DFT results

rhombohedral Al3LaPt4 (space group R-3m, No. 166), (11-20) in-plane biaxial strain of +2.25%, no out-of-plane cell relaxation
functional: DFT-PBEsol
average DOS within approximately ±0.2 eV of the Fermi level: 0.285 states/eV per atom
total energy per atom referenced to zero strain: 15.93 meV/atom
average in-plane stress (tensile positive): 6.173 GPa

tetragonal NiTi2 (space group I4/mmm, No. 139)
functional: MS-B86bl
average DOS within approximately ±0.2 eV of the Fermi level: 0.740 states/eV per atom
average band velocity magnitude at E_F: 3.619 10⁵ m/s

orthorhombic AgPd2Sr2 (space group Immm, No. 71)
functional: HSE03
average DOS within approximately ±0.2 eV of the Fermi level: 0.286 states/eV per atom

Nb2VRh (space group P4/mmm)
functional: HSE12
average DOS within approximately ±0.2 eV of the Fermi level: 0.555 states/eV per atom
average band velocity magnitude at E_F: 4.004 10⁵ m/s

hexagonal Ru3Ta (space group P6_3/mmc, No. 194)
functional: LDA (VWN)
average DOS within approximately ±0.2 eV of the Fermi level: 1.224 states/eV per atom

trigonal Cu2Zn3 (space group P-3m1, No. 164), at the lattice parameters of Cu2Al3
functional: AM05
average DOS within approximately ±0.2 eV of the Fermi level: 0.355 states/eV per atom

tetragonal CoRhTaZn (space group I-4m2, No. 119), at 5 GPa
functional: optB86b-vdW
average DOS within approximately ±0.2 eV of the Fermi level: 0.369 states/eV per atom
average band velocity magnitude at E_F: 5.207 10⁵ m/s

orthorhombic Ge2Pt5RuSi (space group Amm2, No. 38)
functional: DFT-r2SCAN
average DOS within approximately ±0.2 eV of the Fermi level: 0.420 states/eV per atom

orthorhombic Al2As3In2N (space group Amm2, No. 38)
functional: DFT-r2SCAN
average DOS within approximately ±0.2 eV of the Fermi level: 0.096 states/eV per atom

monoclinic CrTa5 (space group C2/m, No. 12), under uniaxial strain of +1% in the [001] direction
functional: DFT-HSE06
average DOS within approximately ±0.2 eV of the Fermi level: 0.835 states/eV per atom
total energy per atom referenced to zero strain: 0.895 meV/atom
axial stress under uniaxial loading (tensile positive): 1.838 GPa

tetragonal PdPtSi4 (space group P4/mmm, No. 123)
functional: HISS
average DOS within approximately ±0.2 eV of the Fermi level: 0.177 states/eV per atom

orthorhombic NbRh5 (space group Cmmm, No. 65), +2.4% equibiaxial strain in (001)
functional: HISS
average DOS within approximately ±0.2 eV of the Fermi level: 0.450 states/eV per atom
total energy per atom referenced to zero strain: 22.30 meV/atom
average in-plane stress (tensile positive): 10.32 GPa

Ta2SiC (space group Imm2), on the lattice of W2SiC
functional: DFT-r2SCAN
average DOS within approximately ±0.2 eV of the Fermi level: 0.282 states/eV per atom
average band velocity magnitude at E_F: 3.719 10⁵ m/s

cubic HfMgPtRu (space group F-43m, No. 216)
functional: rSCAN
average DOS within approximately ±0.2 eV of the Fermi level: 0.126 states/eV per atom

Au4CaSb2 (space group R-3m)
functional: DFT-HSE06
average DOS within approximately ±0.2 eV of the Fermi level: 0.152 states/eV per atom

orthorhombic cobalt monosilicide (space group Pnma, No. 62), -2.4% equibiaxial strain in (001)
functional: DFT-HSE06
average DOS within approximately ±0.2 eV of the Fermi level: 0.148 states/eV per atom
total energy per atom referenced to zero strain: 16.54 meV/atom
average in-plane stress (tensile positive): -10.12 GPa